Within LDA, the (100) facet of KAlF4 [I-4m2, no. 119] (film 11.0 angstroms in thickness) is found to have a theoretical band gap of 5.89 eV.
The Ga_Co defect in CoNi3O4 [Cmmm, no. 65] (1 out of 4) was studied in PBE (remark: doubtful), where its electronic density of states near the Fermi level (within about 0.4 eV) equals 0.621 states/eV per atom and its total magnetic moment per cell equals 31.7 Bohr magnetons.
HfZrTi6N8 [P2/m, no. 10] was studied in r²SCAN, where its E_form equals -1.95 eV atom⁻¹.
The (10-10) facet of hcp Cd (film 7.6 angstroms in thickness) was studied in r²SCAN+rVV10, where its electron work function equals 4.24 eV. As measured, Cd (A3, P63/mmc) has a work function of 4.1 eV.
Within SevenNet-l3i5 (machine-learned potential), the (11-20) facet of ZrWC [P3m1, no. 156] (film 6.2 angstroms in thickness) is found to have a surface energy per unit area of 2.75 J/m².
The (110) facet of HfTiN2 [P4/mmm, no. 123] (film 6.6 angstroms in thickness) was studied in PET-OMat-S (machine-learned potential), where its surface energy per unit area equals 1.09 J/m².
The neutral V_Ge defect (6-fold site) in Ge2STe [Cm, no. 8] (36-atom supercell, referenced to the pure elements) was studied in MACE-MPA-0 (machine-learned potential), where its ΔE_f equals -0.22 eV.
The (100) surface of HfCoNiSi2 [I-4m2] (7.4 Å film) was studied in PBEsol (remark: doubtful: the cells may differ in a second way, such as a distortion that only some of them made, so their differences needn't come from the stated change), where its electronic density of states near the Fermi level (within about 0.2 eV) equals 0.748 states/eV per atom.
NaCl-type NaI was studied in PBEsol, where its lattice constant a equals 6.407 angstrom. In experiments on it, a = 6.473 Å (rocksalt, 298 K).
BaSrHf2O6 [Cmmm, no. 65] was studied in PBE, where its average electron effective mass equals 0.49 m0.
A sheet of WSeTe [Imm2] (2 layers) was studied in rev-vdW-DF2, where its mean nearest-neighbor separation equals 2.608 angstrom, its height difference Δz between the highest and lowest atoms equals 10.72 angstrom and its average spacing between adjacent layers equals 6.969 angstrom.
Within PBEsol, RbCuBr3 [Pbcn, no. 60] (remark: not the ground state) is found to have a net magnetization of 0.16 μB per atom.